We ran CCSD(T)//ωB97X-D3(BJ) on dissociative electron attachment to gas-phase GeOI2 yielding GeOI⁻ + I (remark: not checked against measurements) and found that its thermochemical threshold energy at 0 K is -1.53 eV.
When a Zn atom (neighbours O at 1.93, 2.06, 2.11 and 2.44 Å; H at 1.71 Å; nearest metal Zn at 2.72 Å; 1.71 Å from the defect) at an O vacancy holding two H (charge 0; as two H on metals; the missing O was bonded to 2 In, 1 Ga and 1 Zn; nearest metals Ga at 2.1 Å, In at 2.2 Å, Zn at 2.3 Å, In at 2.5 Å and Zn at 3.2 Å) in amorphous InGaZnO4 (a-InGaZnO4) is calculated with HSE06 on r²SCAN geometries (remark: such values missed their lab check; a learned potential made the glass), the quadrupole coupling C_Q of ⁶⁷Zn is -14.8 MHz and the field-gradient asymmetry η is 0.46.
When Ni3Sn-type Rh3Mo is calculated with r²SCAN + Boltzmann transport (remark: this method missed its lab check), the phonon-limited resistivity at 673 K (along a) is 45.4 μΩ cm, the phonon-limited resistivity at 673 K (along c) is 44.7 μΩ cm and the phonon-limited resistivity at 673 K (averaged over directions) is 45.1 μΩ cm.
We ran r²SCAN with semicore states on an O atom (bonded to 3 In and 1 Zn at 1.96 to 2.28 Å) in amorphous In-Ga-Zn oxide (In:Ga:Zn = 10:1:1) (defect-free, quenched sample 3) (remark: such values missed their lab check; a learned potential made the glass) and found that its quadrupole coupling C_Q of ¹⁷O is 3.70 MHz.
When MoCl5 adsorbed on a full inhibitor layer of 1,2,4-triazole (bound by triazole → C2H3N3*; 2.6 per nm²) on clean (110) facet of Mo (in-plane cell area 1.54 nm²) is calculated with r²SCAN+rVV10 (remark: not checked against measurements), the molecular adsorption energy (negative if bound) is -2.83 eV.
When the etch step (*Ge)2GeF2 + HF(g) → (*Ge)GeF3 + *GeH (HF breaking the Ge-Ge back bond; once the site has reacted with 1 F2) on Si0.5Ge0.5(100)-(2×1), with one F on each dimer atom (1.22 nm² slab cell) is calculated with ωB97M-V//r²SCAN+rVV10 with a CCSD(T) cluster correction (remark: r2SCAN+rVV10 missed its lab check on barriers; one random arrangement of the alloy), the activation barrier (from the adsorbed state) is 2.23 eV, the transition-state energy (relative to the separated reactants) is 1.72 eV and the reverse barrier is 1.72 eV.
We ran BEEF-vdW on rescaled rev-vdW-DF2 geometries on Zn in place of one W atom in the top plane of the W(110) surface (remark: the same calculation in rev-vdW-DF2 missed its lab check on pure metals) and found that its substitution energy (Zn taken from solid Zn, W returned to solid W) is -0.22 eV and its segregation energy (from the like site 4.4 Å deep, negative if this site is favored) is -1.42 eV.
When gaseous Sn(SiMe3)Cl3 (name: trichloro(trimethylsilyl)tin) is calculated with ωB97M-V//ωB97X-D3(BJ), the root-mean-square radius of the orbital emptied by vertical ionization is 2.5 Å.
We ran HSE06 hybrid DFT on the point defect Al_N in wurtzite AlN (#186) (charge -1, spin 1/2, about Cs symmetry, nucleus: N with 4 Al at 1.84 to 1.90 Å, 3.21 Å from the atom with the most spin, mean of 2 alike) and found that its isotropic ¹⁴N hyperfine coupling a is 3.60 MHz, its axial ¹⁴N hyperfine coupling b (A∥ = a + 2b) is 0.64 MHz, its quadrupole coupling eQVzz/h of ¹⁴N is -0.84 MHz, its field-gradient asymmetry η is 0.39, its net spin on the atom (in its Voronoi cell) is 0.013 electrons and its net s spin on the atom (in its PAW sphere) is 0.002 electrons.
We ran HSE06-D3//r²SCAN+rVV10 on PF3 adsorbed on the hydroxylated α-Al2O3 (0001) surface (15.3 bridging OH nm⁻²) (intact molecule, surface coverage 0.73 nm^-2) (remark: not checked against measurements) and found that its adsorption energy (negative if bound) is -0.49 eV.
We ran rev-vdW-DF2 on O substituting for one Si atom in the top layer of Si/Ti-terminated TiSi(210) (axes b < c < a) and found that its height of O above the clean surface's top atoms is -0.37 Å, its displacement of O from the lattice site is 0.76 Å, its distance from O to the nearest Ti is 1.92 Å, its Bader charge of O is -1.26 e and its largest displacement of a host atom is 0.33 Å.
We ran detailed balance with unit sticking on RPBE//rev-vdW-DF2 on CH3* on Ir(211) (remark: the same calculation in rev-vdW-DF2 missed its lab check on binding energies) and found that its log10 of the desorption rate constant in s⁻¹ (200 °C) is -5.9, its log10 of the desorption rate constant in s⁻¹ (300 °C) is -2.0 and its log10 of the desorption rate constant in s⁻¹ (400 °C) is 0.7.